Calculated properties

* the aqueous cleavage of the Si-O bond of Si(OH)2-O in the ring Si(OH)2O(SiH2O)2 (a cluster model of strained SiO2) by H2F3⁻, 3 further explicit waters, etchant at 1 mol/L, associative path: LC-ωPBE-D3(BJ)/SMD//B3LYP-D4 (remark: this method missed its lab check) reactant-complex free energy at 25 °C, referenced to the free reactants 14.6 kJ/mol, G(TS1) − G(separated reactants) for Si–F bond formation with H transfer at 25 °C 56.3 kJ/mol, G(adduct intermediate) − G(separated reactants) at 25 °C 31.9 kJ/mol, ΔG(separated reactants → TS2) for Si–O bond cleavage with transfer of hydrogen at 25 °C 46.0 kJ/mol, ΔG_PC relative to isolated reactants (T = 25 °C) 3.4 kJ/mol
* bare Al(111), band of the Al-Cl stretch of Cl bonded to Al (one mode per cell) at the reacting site after the step MoCl4* → MoCl3* + Cl* (earlier: MoCl5 dissociates at its bond to Cl), 1.1 nm² cell: rev-vdW-DF2 (remark: the product may have lower forms) average length of the stretching bonds 2.128 Å
* Zr diffusion along the Σ3 (111)[1-10] symmetric tilt grain boundary in fcc Cu: DFT (PBEsol) (remark: the same calculation in r2SCAN missed its lab check) E_m of the substitutional Zr–Cu vacancy pair along [1-10] 0.70 eV, E_m of the substitutional Zr–Cu vacancy pair along [11-2] 0.70 eV
* B4 ZnO, nitrogen substitutional on oxygen adjacent to a sulfur substitutional on oxygen, charge +2, spin 1/2, about C1 symmetry, nucleus: Zn with 3 O at 1.92 to 1.95 Å and 1 S at 2.33 Å, 3.24 Å from the atom with the most spin: hybrid DFT (HSE06) quadrupole coupling constant of ⁶⁷Zn 27.1 MHz, EFG asymmetry parameter η 0.03, Voronoi atomic spin population ρ 0.006 electrons, s-orbital spin population in the atom's PAW sphere -0.001 electrons, atomic d spin population ρ_d (PAW sphere) 0.005 electrons
* clean tantalum (110) surface, ordered monolayer of the phosphonic acid C11H23O3P (R-PO(OH)2 → RPO3H* + ½ H2, R = undec-10-enyl), grafting density 5.21 molecules/nm², 2 per simulation cell: optB88-vdW on rev-vdW-DF2 geometries (remark: this kind of calculation missed its lab check; such changes were mostly too negative; noisy by about 0.05 eV) work-function modification Δϕ due to the coating -2.31 eV
* monoclinic ZrO₂ (#14), magnesium substitutional on zirconium adjacent to a missing oxygen atom, charge -1, spin 1/2, on the O site with 3 Zr at a mean 2.09 Å, about C1 symmetry, nucleus: Mg with 6 O at 2.04 to 2.36 Å, part of the defect, 4.22 Å from the atom with the most spin: hybrid DFT (HSE06) magnesium-25 quadrupole coupling constant eQV_zz/h 7.95 MHz, EFG asymmetry parameter η 0.08, Voronoi atomic spin population ρ 0.052 electrons, s-orbital spin population in the atom's PAW sphere 0.001 electrons, PAW-sphere p spin population of the atom 0.001 electrons, atomic d spin population ρ_d (PAW sphere) 0.001 electrons
* otherwise adsorbate-free InN(10-10) surface, reaction NH3(g) + H* → NH2* + H2(g) (exchange with a surface group; the molecule's H atom bonds to the surface group's H atom, and the rest of the molecule stays on the surface) at a surface In atom, 1.61 nm² surface cell: r2SCAN+rVV10 (remark: not checked against measurements; a lower path may exist) barrier height referenced to the adsorbed state 1.71 eV, E_TS − E(separated reactants) 0.17 eV, reverse reaction barrier relative to the adsorbed product state 0.64 eV
* interstitial N in the subsurface of Si-terminated NbSi₂(10-12), N coverage 4.9 atoms/nm² (5 per cell), most weakly bound atom at its most stable site 2.15–4.3 Å below the surface, the rest staying adsorbed: rev-vdW-DF2 height of N relative to the top atomic plane of the clean surface -2.64 Å, N–Si NN distance 1.73 Å, N–Nb NN distance 2.06 Å, d(N–N) to the nearest other atom of the adlayer 3.11 Å, Bader effective charge of N -2.08 e